First-principles data

hybrid DFT (HSE06) predicts that tetragonal CaIrSn in P4/nmm (P = 3 GPa) has a calculated band gap of 0.00 eV.
DFT (r2SCAN) gives orthorhombic Ti2IrSi2 in Immm a density of states within about 0.2 eV of the Fermi level of 0.754 states/eV per atom, a Drude plasma energy (mean over directions) of 3.829 eV and a resistivity times mean free path, ρλ (mean over directions) of 11.17 10⁻¹⁶ Ω m².
MACE-MPA-0 (machine-learned potential) gives monoclinic Rb2InScS4 in P2/m a bulk modulus of 43 GPa.
DFT-LDA gives NbMoPt6 in P-6m2 a density of states within about 0.4 eV of the Fermi level of 0.682 states/eV per atom.
DFT (PBEsol) predicts that Ir2RhAl3 in Cmmm (remark: without LO-TO splitting) has a highest zone-center phonon frequency of 365 cm⁻¹.
HSE06+D3 gives tetragonal Be4SeS3 in I4mm a highest zone-centre vibration of the computed cell of 706.4 cm⁻¹ and an energy of mixing from BeSe and BeS in the P4/nmm structure of 3.328 meV/atom.
r2SCAN+rVV10 predicts that tetragonal Ag2Cu2TiTe4 in I-42m (-1.5% biaxial strain parallel to (001)) has an energy relative to the unstrained cell of 2.372 meV/atom and a mean in-plane stress, positive in tension of -0.986 GPa.
DFT (r2SCAN) predicts that rhombohedral MgHgZn3Se5 in R3m has a hole mass (harmonic mean over directions) of 0.332 m_e.
DFT (PBEsol) predicts that tetragonal Na3GaI4 in I4/mmm has a hole mass (harmonic mean over directions) of 0.307 m_e, a shear modulus (Hill average) of 9.16 GPa, a Young's modulus (Hill average) of 23.49 GPa, an elastic constant C11 of 41.35 GPa, an elastic constant C12 of 6.26 GPa and an elastic constant C13 of 6.64 GPa.
hybrid DFT (HSE06) gives YIn2ScN4 in Pm a calculated smallest direct gap of 2.104 eV.
PET-OMAD-S (machine-learned potential) gives Y2Tl2SSe3 in P3m1 a lowest optical phonon at the zone centre (negative if imaginary) of 33.43 cm⁻¹.
DFT (PBEsol) predicts that Hf4ON in Cmmm (on the lattice of Hf4CN) has a calculated band gap of 0.00 eV.
DFT (PBEsol) predicts that tetragonal La2SbTe in P4/mmm has an elastic constant C13 of 13.04 GPa, an elastic constant C33 of 159.0 GPa, an elastic constant C44 of 16.33 GPa, a Drude plasma energy (mean over directions) of 3.740 eV, a Drude plasma energy (in the basal plane) of 3.712 eV and a Drude plasma energy (along c) of 3.796 eV.
vdW-DF2 predicts that cubic KLiSO4 (lithium potassium sulfate) in F-43m has a calculated band gap of 4.28 eV.
DFT (r2SCAN) predicts that rhombohedral In3Al2As5 in R3m (uniaxial strain ∥ [0001]: +3%) has a mean transverse strain of -0.612 %.
DFT (PBEsol) gives CaLaPd6Au4 in Immm an elastic Debye temperature of 269.3 K.